Calculations on the (110) surface of TiTa2Te4 [C2/m] (10.4 Å film) with optPBE-vdW yield a work function φ of 4.61 eV. Calculations on the (101) surface of Y3ScAg2 [P4/mmm] (10.2 Å film) with HSE06 yield a work function φ of 3.44 eV. With EV93, we obtain for Au4Cu (110) [I4/mmm] (8.1 Å film) a work function φ of 4.28 eV. Calculations on the (110) surface of La5CS4 [I4/m] (6.4 Å film) with PBEsol yield a work function φ of 2.58 eV. Calculations on ScAg8 (110) [I4/mmm] (12.2 Å film) with HSE06 yield a work function φ of 3.97 eV. Calculations on a nanosheet of Zr3TaS8 [R-3m] (3 layers) with r2SCAN+D3(BJ)-ATM yield a work function φ of 5.34 eV. With HSE06+D3(BJ), we obtain for a nanosheet of NbMo3S4Se4 [Cm] (1 layer) a work function φ of 5.83 eV. With PBEsol, we obtain for Co2WSi2 (100) [I4/mmm] (7.0 Å film) a work function φ of 5.03 eV. Calculations on a film with its surfaces parallel to the (001) planes of NiSi (nickel monosilicide) (about 8 Å thick, with Ti for the outermost Ni) with r²SCAN yield a work function φ of 4.40 eV. Calculations on Y3Pd (100) [Pnma] (3.5 Å film) with LDA yield a work function φ of 2.04 eV. With PBEsol, we obtain for the (010) surface of CrRh2 [Cmcm] (6.8 Å film) a work function φ of 5.10 eV. With PBEsol, we obtain for a film with its surfaces parallel to the (001) planes of Zr4NbC4 (about 9 Å thick (on the ordered crystal's own axes), with B for the outermost C) a work function φ of 4.41 eV. With r²SCAN, we obtain for LaPdAgSn2 (100) [P4/nmm] (4.6 Å film) a work function φ of 4.17 eV. Calculations on La2Ni2Ag (101) [P4/mbm] (11.8 Å film) with r²SCAN yield a work function φ of 2.70 eV. With PBEsol, we obtain for TiRu5Si4 (101) [P4/mmm] (11.5 Å film) a work function φ of 4.40 eV. With r²SCAN, we obtain for a film with its surfaces parallel to the (001) planes of TiPSe (about 12 Å thick (on the ordered crystal's own axes), with S for the outermost Se) a work function φ of 5.37 eV. Calculations on the (100) surface of SrIrCoB2 [I-4m2] (3.7 Å film) with r2SCAN+rVV10 (remark: doubtful) yield a work function φ of 4.67 eV. With r²SCAN, we obtain for the (100) surface of MgLaCu2Al [I-4m2] (8.3 Å film) a work function φ of 3.42 eV. Calculations on Ta8Ru (110) [I4/mmm] (13.8 Å film) with r²SCAN yield a work function φ of 4.88 eV. Calculations on Y6Rh5Ga (001) [Immm] (14.5 Å film) with r2SCAN+rVV10 yield a work function φ of 3.47 eV. When Fe (Im-3m) is measured, the work function is 4.4 eV (photoelectric). With r²SCAN, we obtain for the (11-20) face of Fe (iron) [P6/mmm] (7.6 Å film) (remark: doubtful) a work function φ of 4.88 eV. Calculations on Zr2NiP2 (10-10) [P63/mmc] (13.0 Å film) with LDA yield a work function φ of 3.62 eV. With PBEsol, we obtain for LiTbSe2 (11-20) [R-3m] (4.0 Å film) a work function φ of 4.48 eV. Calculations on Sc6FeSe2 (10-10) [P-62m] (12.7 Å film) with r²SCAN yield a work function φ of 3.11 eV. Calculations on CaHf2Ir2 (100) [I4/mmm] (6.6 Å film) with r²SCAN yield a work function φ of 3.75 eV. Calculations on the (10-11) surface of Ir2PdSn4 [R-3m] (10.8 Å film) with r2SCAN+D3(BJ)-ATM yield a work function φ of 4.39 eV. With HSE06, we obtain for Th2Al2C3 (010) [Pnnm] (17.3 Å film) a work function φ of 3.03 eV. Calculations on Co2NiAg (110) [P4mm] (3.7 Å film) with AM05 yield a work function φ of 4.38 eV. Calculations on the (110) surface of MgAgP [F-43m] (10.7 Å film) with PBEsol yield a work function φ of 4.13 eV. Calculations on Pd2Ge3 (001) [Pnma] (6.3 Å film) with PBEsol yield a work function φ of 4.44 eV. With HISS, we obtain for the (001) surface of CoTi2S4 [C2/m] (15.3 Å film) a work function φ of 5.22 eV. Calculations on Y3InS (100) [Cmcm] (5.8 Å film) with HSE06 yield a work function φ of 2.88 eV.